Calculated properties

compound & space group & system & theory & remark & result \\
\hline
Ti3C & Immm, #71 & - & PBEsol & - & density of states within about 0.2 eV of the Fermi energy 0.938 states/eV per atom; Fermi velocity averaged over the Fermi surface 2.231 10⁵ m/s; polarization-averaged intraband plasma energy 3.393 eV; orientation-averaged ρλ product 11.54 10⁻¹⁶ Ω m² \\
Pt3SeS3Te2 & P3m1, #156 & - & rVV10 & - & lowest zone-centre optic mode frequency (negative when imaginary) 30.05 cm-1 \\
Ba2Sc2O5 & C2/m & - & MACE-MPA-0 (machine-learned potential) & - & modulus of rigidity (Hill average) 40.21 GPa; Hill-averaged Young's modulus 102.4 GPa; ν_VRH 0.273; v_L (polycrystal) 5.190 km s⁻¹; isotropic aggregate V_S 2.901 km s⁻¹; Debye temperature (elastic) 372.7 K \\
LiNbO3-type ZnSnO3 & R3c & +1% biaxial strain in the (11-20) plane & PBEsol & without LO-TO splitting & ω_max(Γ) 658 cm-1 \\
double perovskite MgLa2GeO6 & - & - & GW (G0W0@HSE06) & - & computed minimum direct band gap 6.975 eV \\
Rb2Cu2HfS4 & C222, #21 & [001] axis strained uniaxially by +1.5% & r²SCAN-L & - & computed minimum direct band gap 2.462 eV \\
Ti3NbCN3 & P4mm & - & PET-MAD-S 1.6 (machine-learned potential) & - & ΔE_f -1.59 eV per atom \\
Mg4Zn2S4TeSe & Cm & - & PET-OMat-S (machine-learned potential) & - & lowest zone-centre optic mode frequency (negative when imaginary) 59.75 cm-1 \\
Al4GeHfO10 & Amm2, #38 & - & PBEsol0+SOC & - & computed minimum direct band gap 6.775 eV \\
Pd3CuIn2 & P4/mmm, #123 & - & MACE-MPA-0 (machine-learned potential) & - & cell volume per atom 16.5 Å³ per atom \\
CuCrO2 & Cmcm, #63 & [100] axis strained uniaxially by +3% & r2SCAN & - & net spin moment 0.00 Bohr magnetons per atom \\
Cs2SbOF5 & I4mm & - & GW (G0W0@r²SCAN) & - & computed minimum direct band gap 6.896 eV \\